Calculated properties

formula; space group; functional; electric field gradient Vzz at Au [×10²¹ V/m²]; asymmetry parameter of the electric field gradient at Au; magnitude of e²qQ/h at the Au site [MHz]; highest-frequency Au NQR line [MHz]
La-Cu-Au compound La₃Cu₃Au₂; Cmcm, #63; DFT-r2SCAN; 29.7; 0.15; 393; 197